{"compound": "AgAl₂KS₄", "space_group": "Pbca, no. 61", "method": "r2SCAN+rVV10", "net magnetic moment μ [μB per atom]": 0.00}
{"compound": "GaPt₂Zn", "space_group": "P4/mmm, no. 123", "method": "optB86b-vdW", "net magnetic moment μ [μB per atom]": 0.00}
{"compound": "AgCs₃GaSb₃Zn", "space_group": "P6̄, no. 174", "system": "temperature: 800", "method": "PET-MAD corrected by r2SCAN+rVV10, by classical dynamics", "mean linear thermal expansion coefficient from 300 to 800 K by molecular dynamics with a DFT-corrected potential [×10⁻⁶ K⁻¹]": 20.3}
{"compound": "AlAsGe₂Si₂(112̄3)", "space_group": "P3m1, no. 156", "method": "DFT (r2SCAN)", "remark": "may be polar", "surface energy [J/m2]": 1.34}
{"compound": "AgAlHg₂Te₄", "space_group": "Pc, no. 7", "system": "temperature: 300, bands: hse06, doping: 19", "method": "r2SCAN's bands fitted to HSE06's (with spin-orbit coupling)", "HSE06+SOC band gap of the bands used (negative for band overlap) [eV]": 0.77}
{"compound": "AlN₂Sc", "space_group": "P3m1, no. 156", "method": "DFT (r2SCAN)", "net magnetic moment μ [μB per atom]": 0.00}
{"compound": "LaN₂Ti", "space_group": "Pnma, no. 62", "method": "DFT (r2SCAN)", "calculated density [g/cm³]": 6.53, "ΔE vs. competing phases [meV per atom]": 51, "cohesive energy [eV atom⁻¹]": 6.23, "density of states at the Fermi level [per eV per atom]": 0.41}
{"compound": "Sr3SiO5", "space_group": "P4/ncc", "method": "HSE06, on the structure from r2SCAN", "HSE06 electronic dielectric constant": 3.10}